Formula	Symmetry	Functional	Mean imaginary part of the interband dielectric function from 800 to 2500 nm
La4Ni4Bi3Sb5	P-4m2	r2SCAN+rVV10	30